First-principles data

Calculations on In4AlN2As3 in R3m with r²SCAN+SOC yield a density of states within about 0.2 eV of the Fermi level of 0.108 states/eV per atom.
With PBEsol+D3(BJ), we obtain for orthorhombic K2AgI2Br in Immm a hole mass (harmonic mean over directions) of 0.810 m_e.
Calculations on rhombohedral Mg2Cd2S3Se in R3m with PBEsol yield an elastic constant C13 of 38.98 GPa, an elastic constant C33 of 88.86 GPa, an elastic constant C44 of 14.29 GPa, a Poisson's ratio (Hill average) of 0.363, a longitudinal speed of sound in a polycrystal of 4.543 km/s and a transverse speed of sound in a polycrystal of 2.104 km/s.
With PET-OMat-S (machine-learned potential), we obtain for tetragonal GaAl6BN8 in P-4m2 ((001) plane strained biaxially by +1%) a mean lattice thermal conductivity at 300 K of 47.35 W/(m K), a lattice thermal conductivity across the c axis at 300 K of 47.85 W/(m K), a lattice thermal conductivity along the c axis at 300 K of 46.33 W/(m K) and a mean lattice thermal conductivity at 300 K with a single isotope of each element of 48.40 W/(m K).